Crystal, Space group, Method, Result
Co₄RhIr, "Immm, No. 71", DFT (r2SCAN), calculated E_gap 0.00 eV
Mg₃RhGa₂, "Immm, No. 71", DFT (r2SCAN), elastic constant C44 22.6 GPa; elastic constant C55 58.3 GPa; elastic constant C66 47.7 GPa
CaCuF6, C2/m, DFT (r2SCAN), electron DOS mass mde 6.5 m_e; CB effective density of states at 300 K 4.2e+20 per cm³; energy difference from the first conduction band to the next with the same spin 0.53 eV; hole effective mass 4.3 m_e; mdh* 5.4 m_e; 300 K effective density of valence-band states NV 3.1e+20 per cm³
ScCo₂NiC, "P4/mmm, No. 123", DFT (r2SCAN), reflectivity (450 nm) 44 %; reflectivity (550 nm) 45 %; reflectivity (633 nm) 44 %; reflectivity (650 nm) 44 %
KSrAs, "Pnma, No. 62", r2SCAN+rVV10, formation energy -1.01 eV/atom
zirconium ditelluride, "P6₃mc, No. 186", r2SCAN+rVV10, width of the hyperbolic region 0.04 eV; mean imaginary dielectric constant ε₂ due to interband transitions at wavelengths of 800 to 2500 nm 15
CaCuSi, "P-6m2, No. 187", DFT (r2SCAN), interband contribution to ε2 at 3 eV 3.3; interband contribution to ε2 at 5 eV 6.7
dittmarite-type KNiPO₄·H₂O, -, r2SCAN+U, "band-gap shift per unit pressure 24.3 meV/GPa; calculated volume deformation potential of the band gap aV -1.39 eV; calculated dE_g^dir/d ln V -1.38 eV; normalized volume derivative of the magnetic moment, (V/M)(dM/dV) 0.00; bulk modulus −V(∂P/∂V) 57.3 GPa"